Computed values

DFT (r2SCAN) run on orthorhombic Sn4Cu4Th3(110) surface (Immm, orthorhombic) (remark: on (110), with the saddle 0.12 eV below the gas) finished: energy barrier for dissociating gaseous NH3 on the surface (r²SCAN) = 0.00 eV
DFT (r2SCAN) run on antiperovskite ZnNi3N(100) surface finished: energy barrier for dissociating gaseous NH3 on the surface (r²SCAN) = 0.28 eV, NH3 dissociation barrier relative to the adsorbed molecule at the r2SCAN level = 1.36 eV, transition-state (TS) energy for NH3 splitting at the r2SCAN level = 0.28 eV, r2SCAN-calculated energy of nondissociative adsorption of NH3 = -1.09 eV, r2SCAN dissociative adsorption energy of NH3 (adjacent fragments) = -0.48 eV
DFT (r2SCAN) run on In2Bi (P63/mmc), (11-20) surface finished: energy barrier for dissociating gaseous NH3 on the surface (r²SCAN) = 1.79 eV, NH3 dissociation barrier relative to the adsorbed molecule at the r2SCAN level = 2.05 eV, transition-state (TS) energy for NH3 splitting at the r2SCAN level = 1.79 eV, r2SCAN-calculated energy of nondissociative adsorption of NH3 = -0.26 eV, r2SCAN dissociative adsorption energy of NH3 (adjacent fragments) = 1.26 eV
DFT (r2SCAN) run on orthorhombic Cu4Sc3Ge4(121) surface (Immm, orthorhombic) (remark: on (121), with the saddle 0.02 eV below the gas) finished: energy barrier for dissociating gaseous NH3 on the surface (r²SCAN) = 0.00 eV
DFT (r2SCAN) run on LiBaBi (P63/mmc), (10-10) surface finished: energy barrier for dissociating gaseous NH3 on the surface (r²SCAN) = 0.49 eV, NH3 dissociation barrier relative to the adsorbed molecule at the r2SCAN level = 1.16 eV, transition-state (TS) energy for NH3 splitting at the r2SCAN level = 0.49 eV, r2SCAN-calculated energy of nondissociative adsorption of NH3 = -0.67 eV, r2SCAN dissociative adsorption energy of NH3 (adjacent fragments) = -0.12 eV